crystal, system, method, remark, result
the reaction CoCp(CO)* → Co(Cp)* + CO* on Co/Si-terminated CoSi2(110), -, r²SCAN+rVV10//rev-vdW-DF2, the same calculation in rev-vdW-DF2 missed its lab check, "forward barrier E_a,fwd, referenced to the adsorbed reactant 0.77 eV"
surface reaction cyclo[CH(CH2CH3)CH2CH2CH2CH2]* → cyclo[C(CH2CH3)CH2CH2CH2CH2]* + H* over the Si-terminated (111) plane of NiSi2, -, RPBE//rev-vdW-DF2, "the reactant is unbound in this method, so this means little", "forward barrier E_a,fwd, referenced to the adsorbed reactant 1.93 eV"
reaction chain-C6* → CCCCC* + C* on Ni-terminated δ-Ni2Si(100) (axes b < a < c), chain-C6: a chain of bare carbon atoms, rev-vdW-DF2, "this method missed its lab check; the barrier may be too low, as DFT didn't follow the whole path", "forward barrier E_a,fwd, referenced to the adsorbed reactant 1.61 eV"
reaction Ru(tmm)(CO)3* → Ru(CH2C(CH)CH2)(CO)3* + H* on Ru(0001) precovered with 1.9 tmm per nm², "1.59 nm² cell, tmm: trimethylenemethane", r²SCAN+rVV10//rev-vdW-DF2, the same calculation in rev-vdW-DF2 missed its lab check on clean surfaces' barriers, "forward barrier E_a,fwd, referenced to the adsorbed reactant 0.47 eV; energy of the activated complex relative to the reactant in the gas phase -3.33 eV; E_TS(covered) − E_TS(clean), both relative to the gas phase 0.29 eV"
dissociation of adsorbed CH2CHCHCH2 into CH2CHCHCH* and H* on Si-terminated C54 TiSi2(111), -, rev-vdW-DF2, this method missed its lab check, "forward barrier E_a,fwd, referenced to the adsorbed reactant 0.96 eV; energy of the activated complex relative to the reactant in the gas phase -0.26 eV"
reaction Mo(N(CH3)2)4* → Mo(CH3NCH2)(N(CH3)2)3* + H* on Mo(110), -, RPBE//rev-vdW-DF2, -, "forward barrier E_a,fwd, referenced to the adsorbed reactant 0.21 eV; energy of the activated complex relative to the reactant in the gas phase -0.26 eV"
reaction Al(Me-amd)* → Al* + Me-amd* on Al/Ni-terminated NiAl(110), "Me-amd: N,N'-dimethylacetamidinate", rev-vdW-DF2, this method missed its lab check; the saddle has no imaginary mode on a rigid slab; DFT didn't follow the whole path, "forward barrier E_a,fwd, referenced to the adsorbed reactant 1.22 eV"
the reaction cyclo[CCCH2CH2CHCCH2CH]* → CCH2CH2CHCCH2CHC* on Ir(211), -, RPBE//rev-vdW-DF2, -, "forward barrier E_a,fwd, referenced to the adsorbed reactant 0.87 eV"
bond scission of adsorbed CHCHCH that gives C2H2* and CH* on Si-terminated MoSi2(112) with the tetragonal crystal structure, -, r²SCAN+rVV10//rev-vdW-DF2, the same calculation in rev-vdW-DF2 missed its lab check; the surface itself rearranges, "forward barrier E_a,fwd, referenced to the adsorbed reactant 1.17 eV"
CH3NC(CH2)N* → CH2CN* + CH3N* on Al-terminated RuAl(100), -, rev-vdW-DF2, this method missed its lab check, "forward barrier E_a,fwd, referenced to the adsorbed reactant 1.36 eV"
dissociation of adsorbed AlH2Cl into AlH2* and Cl* on Al-terminated Al3Ta(110), -, rev-vdW-DF2, this method missed its lab check; the top lies below the separated reactants or products, "forward barrier E_a,fwd, referenced to the adsorbed reactant 0.53 eV; energy of the activated complex relative to the reactant in the gas phase -1.58 eV"
reaction Mo((CH3)3CN)2(N(CH3)2)2* → Mo((CH3)3CN)2(N(CH3)2)* + N(CH3)2* on Si-terminated Mo3Si(110), -, optB88-vdW//rev-vdW-DF2, "the same calculation in rev-vdW-DF2 missed its lab check; the barrier may be far too high, as the path may not begin at the reactant's lowest pose", "forward barrier E_a,fwd, referenced to the adsorbed reactant 0.66 eV; energy of the activated complex relative to the reactant in the gas phase -2.53 eV"
the reaction AlH* → Al* + H* on Al-terminated γ-TiAl(110), -, RPBE//rev-vdW-DF2, -, "forward barrier E_a,fwd, referenced to the adsorbed reactant 1.05 eV"
"splitting of surface-bound CHNH2 into surface-bound CNH2 and one hydrogen adatom on the nickel/silicon-terminated (010) face of NiSi (b the shortest axis, c the longest)", -, rev-vdW-DF2, this method missed its lab check, "forward barrier E_a,fwd, referenced to the adsorbed reactant 1.19 eV"
CH3C(CH)NCCHN* → CH3C(C)NCCHN* + H* on Al/Co-terminated CoAl(110), -, optB88-vdW//rev-vdW-DF2, the same calculation in rev-vdW-DF2 missed its lab check, "forward barrier E_a,fwd, referenced to the adsorbed reactant 0.36 eV"
CHCOH* → CCOH* + H* on Rh(211), -, r²SCAN+rVV10//rev-vdW-DF2, the same calculation in rev-vdW-DF2 missed its lab check; the slab's lower magnetic state isn't used, "forward barrier E_a,fwd, referenced to the adsorbed reactant 0.38 eV; energy of the activated complex relative to the reactant in the gas phase -3.84 eV"
dissociation of adsorbed Al(C2H5)Cl into Al(C2H5)* and Cl* on Al-terminated Al3Ti(110), -, rev-vdW-DF2, this method missed its lab check; the top lies below the separated reactants or products, "forward barrier E_a,fwd, referenced to the adsorbed reactant 0.23 eV"
surface reaction cyclo[CH2CH2CH2CH2CH]* → cyclo[CH2CH2CH2CHCH]* + H* over the Si-terminated (10-12) plane of TaSi2, -, optB88-vdW//rev-vdW-DF2, the same calculation in rev-vdW-DF2 missed its lab check, "forward barrier E_a,fwd, referenced to the adsorbed reactant 1.11 eV"
reaction Ru(Me-amd)2(CO)2* → Ru(Me-amd)(CO)2* + Me-amd* on Ru/Si-terminated CsCl-type RuSi(110), "Me-amd: N,N'-dimethylacetamidinate", RPBE//rev-vdW-DF2, "DFT didn't follow the whole path; the reactant is unbound in this method, so this means little", "forward barrier E_a,fwd, referenced to the adsorbed reactant 1.37 eV"
elementary step Ti(CH3NCH2)* → Ti* + CH3NCH2* on the N/Ti-terminated TiN(100) slab, -, optB88-vdW//rev-vdW-DF2, the same calculation in rev-vdW-DF2 missed its lab check, "forward barrier E_a,fwd, referenced to the adsorbed reactant 1.92 eV"
AlH2* → AlH* + H* on Al/Ir-terminated IrAl(110), -, rev-vdW-DF2, this method missed its lab check; a bond is so stretched that an adsorbate may be little more than its pieces, "forward barrier E_a,fwd, referenced to the adsorbed reactant 0.16 eV"
breakdown of CH3CH(CH3)NC(CH3)NC(CH2)CH3 already adsorbed on Al-terminated θ-CuAl2(001) into co-products CH3CH(CH3)NC(CH3)N* and CH3CCH2*, -, rev-vdW-DF2, this method missed its lab check, "forward barrier E_a,fwd, referenced to the adsorbed reactant 0.97 eV"
surface reaction CH3CCH2(ads) → CH2CCH2(ads) + H(ads) on the Mo/N-terminated (001) plane of β-Mo2N, -, r²SCAN+rVV10//rev-vdW-DF2, the same calculation in rev-vdW-DF2 missed its lab check, "forward barrier E_a,fwd, referenced to the adsorbed reactant 0.27 eV"
reaction Pt(MeCp)(CH3)3* → Pt(MeCp)(CH2)(CH3)2* + H* on Pt(111), -, rev-vdW-DF2, this method missed its lab check, "forward barrier E_a,fwd, referenced to the adsorbed reactant 0.91 eV; energy of the activated complex relative to the reactant in the gas phase -0.55 eV"
COOH* → CO* + OH* on Si-terminated IrSi(011) (b < a < c), -, rev-vdW-DF2, this method missed its lab check; the saddle is mainly another motion than the bond's breaking, "forward barrier E_a,fwd, referenced to the adsorbed reactant 0.99 eV"
reaction Me-amd* → CH3CNCH3* + CH3N* on Al/Sc-terminated Al3Sc(111), "Me-amd: N,N'-dimethylacetamidinate", RPBE//rev-vdW-DF2, -, "forward barrier E_a,fwd, referenced to the adsorbed reactant 0.35 eV"
surface decomposition of SiHBr2* to SiBr2* + H* on the Si termination of tetragonal-phase WSi2(112), -, optB88-vdW//rev-vdW-DF2, the same calculation in rev-vdW-DF2 missed its lab check, "forward barrier E_a,fwd, referenced to the adsorbed reactant 0.57 eV"
SiH3Cl* → SiH3* + Cl* on W(110), -, r²SCAN+rVV10//rev-vdW-DF2, "the same calculation in rev-vdW-DF2 missed its lab check; it probably has a faster way to split; only an estimate, as no saddle converged", "forward barrier E_a,fwd, referenced to the adsorbed reactant 0.32 eV; energy of the activated complex relative to the reactant in the gas phase -2.90 eV"